platinum monosilicide (PtSi) (Pnma), random distribution of platinum vacancies, c = 6.0/100 per lattice site, or 12% relative to Pt sites only, static ions, directional average; PBEsol + Kubo-Greenwood (remark: not checked against measurements; the perfect host distorts too; part may come from the host's own distortion); residual resistivity: 139 μΩ cm; residual resistivity per defect concentration: 23 μΩ cm per % of sites
amorphous-phase Ir65B35, simulated melt quench, clamped nuclei; LDA + Kubo-Greenwood on PBEsol geometries (remark: the same calculation in r2SCAN missed its lab check on glasses; a learned potential made the glass); residual resistivity: 134 μΩ cm
rhodium aluminide (RhAl) (Pm-3m), C atoms randomly occupying interstitial sites, N_defects/N_sites = 2.8/100, static ions, directional average; LDA + Kubo-Greenwood on PBEsol geometries (remark: not checked against measurements; a cell changed shape, which a film might not allow); residual resistivity: 41.9 μΩ cm; residual resistivity per defect concentration: 15 μΩ cm per % of sites
Al3Sc (Pm-3m), randomly placed interstitial C atoms, 12.0 per 100 lattice sites, atoms at rest, averaged over directions; PBEsol + Kubo-Greenwood (remark: not checked against measurements); residual resistivity: 104 μΩ cm; residual resistivity per defect concentration: 8.7 μΩ cm per % of sites
osmium monosilicide (OsSi) (Pm-3m), random distribution of silicon vacancies, c = 6.1/100 per lattice site, or 12% relative to Si sites only, static ions, directional average; LDA + Kubo-Greenwood on PBEsol geometries (remark: not checked against measurements; spin-orbit coupling, which is left out, would probably raise it); residual resistivity: 26.1 μΩ cm; residual resistivity per defect concentration: 4.3 μΩ cm per % of sites
AlSc (Pm-3m), scandium atoms randomly occupying aluminum lattice sites, c = 6.1/100 per lattice site, or 12% relative to Al sites only, static ions, directional average; r2SCAN + Kubo-Greenwood on PBEsol geometries (remark: not checked against measurements; run without spin, though such a defect may be magnetic); residual resistivity: 125 μΩ cm; residual resistivity per defect concentration: 20 μΩ cm per % of sites
RuSi (Pm-3m), randomly placed interstitial O atoms, 11.8 per 100 lattice sites, atoms at rest, averaged over directions; r2SCAN + Kubo-Greenwood on PBEsol geometries (remark: not checked against measurements; the true value may be far higher, owing to localization; many defects may have changed form on relaxing; a cell changed shape, which a film might not allow); residual resistivity: 399 μΩ cm; residual resistivity per defect concentration: 34 μΩ cm per % of sites
titanium disilicide (TiSi2) (Fddd), titanium atoms randomly occupying silicon lattice sites, c = 6.2/100 per lattice site, or 9% relative to Si sites only, static ions, directional average; r2SCAN + Kubo-Greenwood on PBEsol geometries (remark: not checked against measurements); residual resistivity: 126 μΩ cm; residual resistivity per defect concentration: 20 μΩ cm per % of sites
elemental rhodium (Rh) (Fm-3m), C atoms randomly occupying interstitial sites, N_defects/N_sites = 5.8/100, static ions, directional average; LDA + Kubo-Greenwood on PBEsol geometries (remark: not checked against measurements); residual resistivity: 9.3 μΩ cm; residual resistivity per defect concentration: 1.6 μΩ cm per % of sites
ditantalum silicide (Ta2Si) (I4/mcm), random distribution of tantalum vacancies, c = 6.2/100 per lattice site, or 9% relative to Ta sites only, static ions, directional average; r2SCAN + Kubo-Greenwood on PBEsol geometries (remark: not checked against measurements; spin-orbit coupling, which is left out, would probably raise it); residual resistivity: 134 μΩ cm; residual resistivity per defect concentration: 22 μΩ cm per % of sites
titanium monoaluminide (TiAl) (P4/mmm), atomic site-swapping disorder, LRO parameter 0.49, ordered = 1, random = 0, no phonons, orientation-averaged; PBEsol + Kubo-Greenwood (remark: not checked against measurements); residual resistivity: 151 μΩ cm
aluminium (Al) (Fm-3m), O atoms randomly occupying interstitial sites, N_defects/N_sites = 12.0/100, static ions, directional average; PBEsol + Kubo-Greenwood (remark: not checked against measurements); residual resistivity: 33.4 μΩ cm; residual resistivity per defect concentration: 2.8 μΩ cm per % of sites